Calculated properties

Ir$_{2}$(SO$_{4}$)$_{3}$ [R$\bar{3}$] / r²SCAN / valence-band separation E$_{v1}$ − E$_{v2}$: 0.00 eV
YNbIr$_{2}$Sb$_{2}$ [Pmn2$_{1}$] / r²SCAN / valence-band separation E$_{v1}$ − E$_{v2}$: 0.20 eV
Ag$_{2}$GeO$_{3}$ [P2$_{1}$2$_{1}$2$_{1}$] / r²SCAN / valence-band separation E$_{v1}$ − E$_{v2}$: 0.03 eV
LuAl(BO3)2 [R-3] / r²SCAN / valence-band separation E$_{v1}$ − E$_{v2}$: 0.00 eV
Cu7P12S9Br7 [P63mc] / r²SCAN / valence-band separation E$_{v1}$ − E$_{v2}$: 0.00 eV
NdPaN$_{2}$Se [I4mm] / r²SCAN / valence-band separation E$_{v1}$ − E$_{v2}$: 1.07 eV
Th2O(AsO3)(AsO4) [Cm] / r²SCAN / valence-band separation E$_{v1}$ − E$_{v2}$: 1.26 eV
Ba3Bi2 [P-3m1] / r2SCAN+rVV10 / valence-band separation E$_{v1}$ − E$_{v2}$: 0.93 eV
K$_{3}$MoN$_{3}$ [Cmcm] / r²SCAN / valence-band separation E$_{v1}$ − E$_{v2}$: 0.00 eV
CaLaAuTe$_{3}$ [P2$_{1}$/m] / r2SCAN+rVV10 / valence-band separation E$_{v1}$ − E$_{v2}$: 0.34 eV
AgPd(BF$_{4}$)F$_{2}$ [P1] / r²SCAN / valence-band separation E$_{v1}$ − E$_{v2}$: 0.14 eV
ThK2Br6 [P2_1/c, monoclinic] / r2SCAN+rVV10 / valence-band separation E$_{v1}$ − E$_{v2}$: 0.00 eV
HgGa$_{4}$P$_{4}$Se [R3m] / r²SCAN / valence-band separation E$_{v1}$ − E$_{v2}$: 0.00 eV
Bi4CdS7 [Cm] / r2SCAN+rVV10 / valence-band separation E$_{v1}$ − E$_{v2}$: 0.30 eV
Li$_{2}$AgIBr$_{2}$ [Cmc2$_{1}$] / r2SCAN+rVV10 / valence-band separation E$_{v1}$ − E$_{v2}$: 0.00 eV
Ba$_{3}$PoSe$_{2}$ [P$\bar{3}$m1] / r2SCAN+rVV10 / valence-band separation E$_{v1}$ − E$_{v2}$: 0.00 eV